First-principles data

Task: estimate the rev-vdW-DF2 result for the As(Te) defect in rhombohedral B2CTe [R3m] (25% As) (remark: doubtful).
Answer: c 18.28 Å

Q: What does PBEsol give for the alpha-hafnium metal(10-10) surface (13.7 Å film)?
A: The mean distance to the closest neighbouring atom is 3.052 Å, the geometric slab thickness excluding atomic radii is 11.63 Å and the minimum interatomic distance is 3.033 Å.